When N trapped at a vacancy in Re (space group P6_3/mmc, No. 194) (vacancies in equilibrium, under 1 bar of N2, if no compound forms) is calculated with DFT-r2SCAN (remark: not checked against measurements), the log₁₀ ceq (dissolved N atoms per host atom, T = 100 °C) is -36.5, the log₁₀ ceq (dissolved N atoms per host atom, T = 400 °C) is -21.9 and the log₁₀ ceq (dissolved N atoms per host atom, T = 800 °C) is -15.1.

When a N interstitial defect in IrO2 (space group P4_2/mnm, No. 136) (N takes a site of O and pushes that atom out, under 1 bar of N2, if no compound forms) is calculated with r²SCAN+rVV10 on rescaled r²SCAN geometries (remark: not checked against measurements), the log₁₀ ceq (dissolved N atoms per host atom, T = 100 °C) is -57.7, the log₁₀ ceq (dissolved N atoms per host atom, T = 400 °C) is -34.1 and the log₁₀ ceq (dissolved N atoms per host atom, T = 800 °C) is -23.0.

When N trapped at a vacancy in Ta (space group Im-3m, No. 229) (vacancies in equilibrium, under 1 bar each of NH3 and H2, if no compound forms) is calculated with r²SCAN+rVV10 on rescaled r²SCAN geometries (remark: not checked against measurements), the log₁₀ ceq (dissolved N atoms per host atom, T = 100 °C) is -3.5.

When a N interstitial defect in Al3Ni2 (space group P-3m1, No. 164) (under 1 bar each of NH3 and H2, if no compound forms) is calculated with PBEsol on rescaled r²SCAN geometries (remark: not checked against measurements; the lowest interstitial has a host atom off its site, which may take a high barrier to reach; in the undisturbed crystal it would dissolve less, bind to vacancies more strongly and perhaps move faster), the log₁₀ ceq (dissolved N atoms per host atom, T = 100 °C) is -18.1, the log₁₀ ceq (dissolved N atoms per host atom, T = 400 °C) is -9.1 and the log₁₀ ceq (dissolved N atoms per host atom, T = 800 °C) is -4.8.